[r²SCAN+rVV10] a-Al2O3 surface covered with fluorine at 7.2 atoms/nm², reaction F* + HfCl4 → Cl* + HfFCl3, in-plane cell area 1.11 nm² (remark: not checked against measurements; one patch of a glass that a learned potential made; other bonds change too; the slab has a lower form): ΔE_r for forming the adsorbed products from the non-interacting reactants = -1.62 eV, overall reaction energy, separated reactants to separated products = 0.01 eV, product desorption energy = 1.64 eV
[optB88-vdW//r²SCAN+rVV10] clean cobalt (0001) surface, reaction MoO2Cl2 → MoOCl2* + O* at a full inhibitor layer of acetylacetone (enol) (bound by Hacac → C5H7O2* + ½ H2; 2.7 per nm²), less one molecule per cell,, in-plane cell area 1.47 nm² (remark: not checked against measurements): ΔE_r for forming the adsorbed products from the non-interacting reactants = -1.55 eV